Calculated properties

At the optB88-vdW level, InGaB2N3Sb (Cm) (remark: doubtful: it includes the strain energy of another functional's geometry) shows a ΔH_f of -0.37 eV atom⁻¹.
According to PBEsol, Zr2TiMoN4 (I4/mmm) has a density of states within about 0.2 eV of the Fermi energy of 0.588 states/eV per atom, a shear modulus (VRH average) of 147.9 GPa, a VRH-averaged elastic modulus E of 379.6 GPa, an elastic stiffness c11 of 580.6 GPa, an elastic stiffness c12 of 162.1 GPa and an elastic stiffness c13 of 126.0 GPa.
According to PBEsol, CdLuNO (Pmma) has a B_0 of 120 GPa.
At the PBEsol level, C15 YbCo2 ((001) biaxial strain, ε = +1%) shows a density of states within about 0.2 eV of the Fermi energy of 1.848 states/eV per atom, a DOS spin polarization near E_F of -78.09 %, a highest spin moment of any atom of 1.370 μ_B, an E_strain of 1.154 meV atom⁻¹ and a half-trace of the in-plane stress tensor (compression negative) of 1.352 GPa.
At the PET-OMAD-S (machine-learned potential) level, half-Heusler yttrium platinum antimonide (-2.25% [111] uniaxial strain) shows an E_strain of 5.222 meV atom⁻¹ and a longitudinal stress in uniaxial tension (+) or compression (−) of -3.219 GPa.
At the PBEsol level, rock-salt LaSe (Fm-3m) shows a density of states within about 0.4 eV of the Fermi energy of 0.537 states/eV per atom, a shear modulus (VRH average) of 35.39 GPa, a VRH-averaged elastic modulus E of 92.23 GPa, an elastic stiffness c11 of 195.8 GPa, an elastic stiffness c12 of 19.35 GPa and an elastic stiffness c44 of 17.10 GPa.
At the PET-OMAD-S (machine-learned potential) level, Al2PAs (P21/m) shows a ΔH_f of -0.23 eV atom⁻¹.
According to LDA, TiOs2Ge (Fm-3m) has a wavenumber of the lowest-lying optical phonon at the Brillouin zone centre (negative if imaginary) of 188.6 cm-1.